Relaxed structures from a DFT study of a free-standing (110) film of 6 cation layers cut from rutile (P42/mnm) GeO2; 2×1 cell, bare, doped with 2 Sc for Ge and 1 O vacancy per 36 Å² cell

They can include metastable forms, forms that only their symmetry keeps from distorting, and reference structures, such as a clean host or a free molecule. Many lattices were held, and may come from another functional. Learned potentials proposed many of the starting structures, and made any amorphous part.

A film (22 Ge, 47 O and 2 Sc atoms), relaxed in r2SCAN+rVV10:
71
Lattice="5.7493 0 0 0 6.2284 0 0 0 32.3" pbc="T T F"
O 0.095 3.218 7.017
O 2.97 3.218 7.017
O 1.532 1.256 8.145
O 4.407 1.256 8.145
Ge 1.532 3.214 8.09
Ge 4.407 3.214 8.09
O 1.532 5.171 8.155
O 4.407 5.171 8.155
Ge 0.095 0.1 8.435
Ge 2.97 0.1 8.434
O 0.095 3.211 9.465
O 2.969 3.211 9.465
O 0.095 0.105 10.236
O 2.969 0.105 10.235
Ge 0.094 3.216 11.327
Ge 2.969 3.216 11.328
O 1.532 1.991 11.405
O 4.406 1.991 11.405
O 1.532 4.442 11.401
O 4.406 4.442 11.4
Ge 1.534 0.102 11.477
Ge 4.405 0.102 11.477
O 0.094 0.102 12.644
O 2.969 0.102 12.648
O 0.093 3.219 13.285
O 2.968 3.219 13.284
Ge 0.092 0.104 14.541
O 1.529 1.311 14.526
O 4.405 1.311 14.526
Ge 1.53 3.218 14.494
Ge 4.404 3.218 14.494
O 1.529 5.126 14.528
O 4.405 5.125 14.528
Ge 2.967 0.104 14.562
O 0.092 3.219 15.719
O 2.966 3.219 15.72
O 0.091 0.107 16.426
O 2.965 0.107 16.442
Ge 1.5 0.106 17.641
Ge 4.429 0.107 17.641
O 1.527 2.008 17.636
O 4.402 2.009 17.634
Ge 0.09 3.221 17.625
Ge 2.965 3.221 17.631
O 1.527 4.433 17.632
O 4.402 4.434 17.634
O 2.964 0.106 18.81
O 0.089 0.108 18.885
O 0.089 3.222 19.531
O 2.963 3.223 19.546
Ge 2.963 0.105 20.598
O 1.566 1.298 20.843
O 4.373 1.298 20.807
Ge 1.502 3.225 20.777
Ge 4.422 3.217 20.777
O 1.549 5.146 20.808
O 4.364 5.146 20.843
Ge 0.089 0.11 20.984
O 2.962 3.231 21.928
O 0.087 3.216 21.99
O 0.087 0.118 22.796
O 3.42 1.468 23.586
O 2.525 5.028 23.576
Ge 2.968 3.248 23.773
Sc 5.607 1.609 24.232
Sc 0.329 4.889 24.251
O 1.365 3.034 24.52
O 4.571 3.464 24.52
Ge 2.972 0.131 24.644
O 1.34 0.292 25.277
O 4.602 6.204 25.283

A film (22 Ge, 47 O and 2 Sc atoms), relaxed in r2SCAN+rVV10:
71
Lattice="5.7493 0 0 0 6.2284 0 0 0 32.8" pbc="T T F"
O 0.004 3.123 6.999
O 2.879 3.123 6.999
O 1.442 1.166 8.135
O 4.317 1.166 8.134
Ge 1.441 3.123 8.072
Ge 4.316 3.123 8.072
O 1.442 5.081 8.128
O 4.317 5.081 8.128
Ge 0.005 0.008 8.415
Ge 2.88 0.008 8.414
O 0.006 3.125 9.445
O 2.881 3.125 9.446
O 0.006 0.004 10.217
O 2.881 0.004 10.215
Ge 0.007 3.119 11.307
Ge 2.881 3.119 11.309
O 1.444 1.894 11.381
O 4.319 1.894 11.383
O 1.444 4.344 11.385
O 4.319 4.344 11.387
Ge 1.446 0.005 11.457
Ge 4.317 0.005 11.459
O 0.009 0.005 12.626
O 2.881 0.005 12.628
O 0.011 3.116 13.268
O 2.882 3.116 13.269
Ge 0.009 0.002 14.525
Ge 2.886 0.002 14.542
O 1.449 1.208 14.514
O 4.32 1.209 14.505
Ge 1.446 3.116 14.484
Ge 4.324 3.116 14.475
O 1.449 5.023 14.515
O 4.321 5.023 14.506
O 0.004 3.113 15.708
O 2.895 3.114 15.705
O 0.001 0.005 16.397
O 2.897 0.003 16.435
Ge 1.419 0 17.614
Ge 4.349 0.002 17.626
O 1.452 1.892 17.578
Ge 0.034 3.116 17.632
Ge 2.879 3.117 17.61
O 1.451 4.339 17.565
O 4.331 1.911 17.67
O 4.333 4.321 17.661
O 0.006 6.226 18.844
O 2.876 6.222 18.828
O 0.155 3.128 19.545
O 2.811 3.136 19.491
Ge 2.849 0.008 20.627
Sc 4.335 3.133 20.747
Ge 1.52 3.124 20.783
Sc 5.705 0.014 20.973
O 1.546 1.261 20.967
O 1.542 4.985 20.979
O 4.116 1.199 21.062
O 4.108 5.061 21.129
O 0.132 3.118 22.156
O 2.811 3.108 22.231
O 0.066 0.03 23.244
Ge 0.054 3.136 23.884
Ge 2.894 3.138 23.94
O 4.354 1.965 24.304
O 4.354 4.312 24.291
O 1.465 1.965 24.404
O 1.466 4.317 24.381
Ge 4.513 0.024 24.547
Ge 1.319 0.027 24.598
O 2.926 0.021 25.257
O 0.019 0.018 25.801

A film (22 Ge, 47 O and 2 Sc atoms), relaxed in r2SCAN+rVV10:
71
Lattice="5.7493 0 0 0 6.2284 0 0 0 32.9" pbc="T T F"
O 0.002 3.113 7.024
O 2.877 3.113 7.024
Ge 1.44 3.113 8.096
Ge 4.314 3.113 8.096
O 1.439 1.156 8.151
O 4.314 1.156 8.151
O 1.439 5.071 8.151
O 4.314 5.071 8.151
Ge 0.002 6.228 8.433
Ge 2.877 6.228 8.432
O 0.002 3.113 9.471
O 2.876 3.113 9.471
O 0.002 -0.001 10.234
O 2.876 -0.001 10.234
Ge 0.001 3.114 11.335
Ge 2.876 3.114 11.335
O 1.439 1.889 11.408
O 4.313 1.889 11.408
O 1.439 4.339 11.408
O 4.313 4.339 11.408
Ge 1.44 0 11.475
Ge 4.313 0 11.475
O 0.001 0 12.64
O 2.876 0 12.644
O 0.001 3.114 13.298
O 2.876 3.114 13.3
Ge 0.001 0 14.536
Ge 2.876 0 14.548
O 1.436 1.209 14.523
O 4.315 1.209 14.523
Ge 1.437 3.114 14.511
Ge 4.315 3.114 14.511
O 1.436 5.02 14.523
O 4.315 5.02 14.523
O 0.001 3.115 15.749
O 2.876 3.115 15.747
O 0.001 6.227 16.415
O 2.876 6.227 16.41
Ge 1.419 0 17.631
Ge 4.332 0 17.631
O 1.436 1.911 17.685
O 4.315 1.911 17.685
Ge 0.001 3.114 17.678
Ge 2.875 3.113 17.663
O 1.436 4.316 17.687
O 4.315 4.316 17.687
O 2.876 0 18.762
O 0.001 0 18.854
O 0.001 3.11 19.665
O 2.875 3.109 19.654
Sc 2.875 6.226 20.692
Ge 1.442 3.111 20.862
Ge 4.308 3.111 20.862
Sc 0 6.225 20.986
O 1.466 1.336 21.103
O 4.284 1.336 21.103
O 1.466 4.886 21.098
O 4.284 4.886 21.098
O 0 3.113 22.225
O 2.875 3.114 22.266
O 5.749 6.214 23.318
Ge -0.001 3.103 23.949
Ge 2.874 3.102 23.994
O 1.435 1.927 24.399
O 4.313 1.927 24.399
O 1.434 4.275 24.408
O 4.314 4.275 24.408
Ge 1.274 6.215 24.642
Ge 4.474 6.215 24.642
O 2.874 6.217 25.324
O 5.749 6.218 25.876

A film (22 Ge, 47 O and 2 Sc atoms), relaxed in r2SCAN+rVV10:
71
Lattice="5.7493 0 0 0 6.2284 0 0 0 32.6" pbc="T T F"
O 2.864 3.113 6.987
O 5.739 3.113 6.993
Ge 1.429 3.115 8.058
Ge 4.299 3.114 8.058
O 1.428 1.159 8.188
O 4.3 1.159 8.188
O 1.428 5.07 8.183
O 4.3 5.07 8.183
Ge 2.864 0 8.502
Ge 5.739 0 8.496
O 2.863 3.116 9.432
O 5.737 3.116 9.436
O 2.863 6.224 10.302
O 5.737 6.224 10.289
Ge 2.863 3.112 11.264
Ge 5.737 3.112 11.261
O 1.435 1.9 11.416
O 4.289 1.9 11.416
O 1.435 4.323 11.422
O 4.289 4.323 11.422
Ge 1.426 6.226 11.58
Ge 4.299 6.226 11.58
O 5.737 6.227 12.719
O 2.862 6.227 12.756
O 5.735 3.105 13.204
O 2.86 3.103 13.371
Ge 1.351 3.106 14.4
Ge 4.369 3.106 14.4
O 1.552 1.314 14.771
O 4.17 1.313 14.77
O 1.552 4.899 14.761
O 4.17 4.899 14.761
Ge 2.861 6.22 14.864
Sc 5.736 6.219 14.899
O 5.735 3.107 15.655
O 2.863 6.207 16.726
O 5.738 6.207 16.902
Sc 5.739 3.092 17.778
O 1.561 1.853 17.935
O 4.167 1.853 17.935
O 1.562 4.33 17.935
O 4.166 4.33 17.935
Ge 1.457 6.206 18.076
Ge 4.272 6.206 18.077
Ge 2.864 3.091 18.267
O 2.865 6.205 19.305
O 5.74 6.204 19.305
O 2.866 3.086 20.047
O 5.741 3.086 19.996
O 1.433 1.194 21.222
O 4.301 1.194 21.222
Ge 1.393 3.085 21.182
Ge 4.34 3.086 21.182
O 1.433 4.977 21.217
O 4.301 4.978 21.217
Ge 2.867 6.2 21.309
Ge 5.742 6.199 21.276
O 2.867 3.086 22.408
O 5.742 3.087 22.444
O 2.867 6.194 23.168
O 5.742 6.194 23.157
Ge 2.868 3.081 24.209
Ge 5.743 3.081 24.243
O 1.432 1.924 24.499
O 4.304 1.924 24.499
O 1.432 4.237 24.505
O 4.304 4.237 24.505
Ge 1.43 6.195 24.541
Ge 4.306 6.195 24.541
O 2.868 6.197 25.613
O 5.743 6.197 25.613

A film (22 Ge, 47 O and 2 Sc atoms), relaxed in r2SCAN+rVV10:
71
Lattice="5.7493 0 0 0 6.2284 0 0 0 32.2" pbc="T T F"
O 0.001 3.078 6.994
O 2.872 3.08 6.997
Ge 1.437 3.116 8.066
Ge 4.311 3.116 8.063
O 1.435 5.078 8.075
O 4.314 5.079 8.06
O 1.442 1.163 8.205
O 4.307 1.163 8.193
Ge 2.877 6.215 8.428
Ge 5.747 6.223 8.417
O 2.892 3.191 9.45
O 5.741 3.152 9.438
O 2.879 6.104 10.227
O 5.73 6.139 10.209
O 1.468 1.835 11.265
O 4.296 1.847 11.325
Ge 0.023 3.024 11.281
Ge 2.876 3.09 11.306
O 1.408 4.284 11.442
Ge 1.407 6.182 11.469
Ge 4.294 6.186 11.483
O 4.362 4.28 11.553
O 5.726 0.065 12.628
O 2.818 6.191 12.651
O 2.919 3.101 13.235
O 0.11 2.753 13.284
Sc 4.484 3.739 14.357
Ge 1.583 3.097 14.48
O 1.197 4.89 14.528
Sc 5.57 0.842 14.61
O 1.71 1.257 14.583
O 4.22 5.638 14.577
Ge 2.543 5.988 14.68
O 0.026 2.818 15.695
O 2.953 3.211 15.716
O 5.726 0.08 16.548
O 2.801 6.191 16.524
Ge 2.867 3.125 17.6
Ge 5.748 3.056 17.612
O 1.395 4.304 17.623
O 4.338 4.305 17.606
O 1.458 1.896 17.707
O 4.274 1.889 17.68
Ge 4.302 6.205 17.746
Ge 1.396 6.219 17.765
O 2.864 6.176 18.94
O 5.727 6.206 18.976
O 2.871 3.146 19.536
O 5.737 3.113 19.539
Ge 1.431 3.113 20.71
Ge 4.303 3.112 20.716
O 1.435 1.222 20.797
O 4.297 1.223 20.804
O 1.428 5 20.83
O 4.304 4.999 20.837
Ge 2.867 6.222 20.905
Ge 5.74 6.227 20.908
O 2.865 3.103 21.96
O 5.743 3.1 21.959
O 2.866 0.011 22.76
O 5.743 0.015 22.76
Ge 2.868 3.115 23.762
Ge 5.743 3.115 23.761
O 1.43 4.275 24.042
O 4.306 4.274 24.041
Ge 1.432 0.002 24.134
Ge 4.305 0.002 24.133
O 1.431 1.961 24.065
O 4.305 1.961 24.062
O 2.869 6.225 25.206
O 5.743 6.225 25.204
